Computed values

compound, symmetry, theory, real part of the dielectric function at 633 nm, ε_2 at 633 nm
Au2Ca3Si4, C2/m, DFT-r2SCAN, 6.2, 13